Calculated properties

## AlAs [F-43m], under a constant hydrostatic pressure of 8 GPa, in tension along [111], other stresses relaxed, stress and strain counted from the hydrostatic state
PBEsol results
true tensile stress (at 30% tensile strain): 22.6 GPa